Compound; Symmetry; Theory; Theoretical band gap [eV]
K4TlF5; Immm, orthorhombic; HSE06; 4.60
Sn2Te3; Pnma, orthorhombic; HSE06; 0.44